Simulation summary

Q: What does hybrid DFT (HSE06) give for In$_{3}$AsS$_{2}$(100) [Immm] (t$_{film}$ = 7.9 Å)?
A: The theoretical band gap E$_{g}$ is 0.00 eV.

Q: What does hybrid DFT (HSE06) give for a neutral Zn-site vacancy in Sc$_{4}$IrCu$_{2}$Zn [R-3m] (32 atoms per supercell)?
A: The D(E) averaged from about 0.4 eV below to about 0.4 eV above E$_{F}$ is 0.525 states/eV per atom.